r2SCAN run on BiAs3Se6 in P21/m, (010) face, film thickness 5.7 Å finished: electron affinity (EA) = 4.81 eV
r2SCAN run on Pb4GeTe5 in I4, (110) face, film thickness 21.3 Å finished: electron affinity (EA) = 3.35 eV